Calculated properties

Os2Zr [P6_3/mmc, no. 194] by DFT (r2SCAN) -> heat of formation -0.43 eV atom⁻¹
AsLa3Se3(01-12) surface [R3c, no. 161] by DFT (r2SCAN) -> specific surface energy 0.76 J/m^2
Co2Si2Th [I4/mmm, no. 139] by DFT (r2SCAN) -> heat of formation -0.74 eV atom⁻¹
AlLiMgS4Zn [Pc, no. 7] by DFT (r2SCAN) -> volume per atom 20.4 Å^3/atom
InSe2Tb [R-3m, no. 166] by DFT (r2SCAN) -> rigidity modulus 24 GPa, Young's modulus of elasticity 60 GPa
Ga9Rh3Sc2(001) surface [C2/c, no. 15] by DFT (r2SCAN) -> specific surface energy 1.45 J/m^2
Nb4O11 [P1, no. 1] by DFT (r2SCAN) -> volume per atom 13.2 Å^3/atom
B7F2N5O2 [P2_1, no. 4] by DD-r2SCANH -> calculated bandgap 8.15 eV
Cl2La2O4Re [Cmmm, no. 65] by r2SCAN+rVV10 -> volume per atom 19.2 Å^3/atom
beryllium polonide (BePo) [P6_3mc, no. 186], (11-20) surface plane by DFT (r2SCAN) -> specific surface energy 0.30 J/m^2
AgCu2Lu3S6 [P31m, no. 157] by DFT-PBEsol -> magnetization M 0.00 μB per atom
Au2Ta [I4/mmm, no. 139] by DFT (r2SCAN) -> density 18.28 g/cm³, signed distance to the hull of all other phases (positive above) 13 meV/atom, cohesion energy 5.02 eV atom⁻¹, DOS at the Fermi level 0.53 per eV per atom